First-principles data

r2SCAN+rVV10 gives Br5Cd2ClFe (space group P3m1) ((0001) biaxial strain, ε = -2.25%) a net magnetization of 0.44 Bohr magnetons per atom.
PBE+U gives Al6Ba2FeO12 (space group R-3) a net magnetization of 0.19 Bohr magnetons per atom.
When unstrained Mn3SnC (perovskite, Pm-3m) is measured, the saturation moment per atom is 0.42 μB (ferromagnetic, per Mn atom). DFT (PBE) predicts that Mn3SnC (space group Pm-3m) (on the lattice of Mn3GeC) has a net magnetization of 0.57 Bohr magnetons per atom.
RPBE predicts that C2FeNiO6 (space group R-3) (remark: not the ground state) has a net magnetization of 0.60 Bohr magnetons per atom.
DFT (PBEsol) gives gadolinium orthoaluminate (GdAlO3) (space group Pm-3m) a net magnetization of 1.40 Bohr magnetons per atom.
LAK predicts that CoNi2Ru (space group R-3m) has a net magnetization of 1.04 Bohr magnetons per atom.
DFT-LDA predicts that CdMnTe2 (space group R3m) (remark: not the ground state) has a net magnetization of 1.24 Bohr magnetons per atom.
DFT (PBE) gives BiMnSn (space group Fmmm) ((010) biaxial strain, ε = -1.5%) a net magnetization of 1.00 Bohr magnetons per atom.
vdW-DF predicts that Li2MnO2 (space group P-3m1) has a net magnetization of 1.00 Bohr magnetons per atom.
DFT (PBE) predicts that FeMnNi5Pt (space group Amm2) has a net magnetization of 1.25 Bohr magnetons per atom.
PBE+U gives Bi2FeO6Sc (space group R3) ((0001) biaxial strain, ε = -1%) a net magnetization of 0.50 Bohr magnetons per atom.
DFT (PBEsol) gives LaMnPS (space group P4/nmm) (external pressure of 4 GPa) a net magnetization of 0.42 Bohr magnetons per atom.
DFT (PBE) predicts that CoHfNiSi2 (space group I-4m2) has a net magnetization of 0.10 Bohr magnetons per atom.
r2SCAN meta-GGA predicts that Co2NiRu3 (space group P4/mmm) has a net magnetization of 1.21 Bohr magnetons per atom.
DFT (PBEsol) gives Fe2Ni3Pt3 (space group Pmm2) ((001) biaxial strain, ε = +1.6%) a net magnetization of 1.20 Bohr magnetons per atom.
DFT (PBE) predicts that ordered W0.5Mo0.5Co3 (space group P-6m2) has a net magnetization of 0.23 Bohr magnetons per atom.
r2SCAN meta-GGA predicts that AgCoF6Mn (space group P321) has a net magnetization of 0.78 Bohr magnetons per atom.
DFT (PBEsol) predicts that RuNi2Ge (space group Fm-3m) (on the lattice of RuNi2Cd) has a net magnetization of 0.20 Bohr magnetons per atom.
DFT (PBEsol) predicts that Co3Ni3Cu2 (space group Pmm2) (-1% biaxial strain in the (100) plane) has a net magnetization of 0.80 Bohr magnetons per atom.
DFT (PBE) gives NdRbTe2 (space group R-3m) a net magnetization of 0.75 Bohr magnetons per atom.
LAK gives CdNiO2 (space group R-3m) a net magnetization of 0.50 Bohr magnetons per atom.
DFT (PBEsol) predicts that Fe2RhPd (space group P4/mmm) (remark: not the ground state) has a net magnetization of 1.66 Bohr magnetons per atom.
DFT (PBE) gives TiNb3Co8 (space group P-4m2) (-1% biaxial strain in the (001) plane) (remark: doubtful) a net magnetization of 0.24 Bohr magnetons per atom.
DFT (PBE) gives Co2Ge (space group Pnma) a net magnetization of 0.30 Bohr magnetons per atom.
PBEsol+U gives fluorite O2Pr a net magnetization of 0.33 Bohr magnetons per atom.
PBE+U predicts that MoO8RhV2 (space group C2/m) has a net magnetization of 0.25 Bohr magnetons per atom.
Experiment gives CoFe (CuZn type, Pm-3m) a saturation moment per atom of 2.35 μB (0 K, ordered state). DFT-LDA gives CoFe (space group C2/c) a net magnetization of 2.25 Bohr magnetons per atom.
Measurements on AlCMn3 (Pm-3m) find a saturation moment per atom of 0.756 μB. DFT (PBEsol) predicts that AlCMn3 (space group Pm-3m) has a net magnetization of 0.75 Bohr magnetons per atom.
DFT (PBE) gives L12 Fe3Ni (space group Pm-3m) a net magnetization of 1.65 Bohr magnetons per atom.
DFT (PBE) gives AlMnO3 (space group P-1) ((001) biaxial strain, ε = +1.2%) a net magnetization of 0.00 Bohr magnetons per atom.
DFT-LDA gives ilmenite-type manganese metatitanate a net magnetization of 0.00 Bohr magnetons per atom.
PBE+U predicts that Co5Li2O14Si4 (space group P-1) has a net magnetization of 0.12 Bohr magnetons per atom.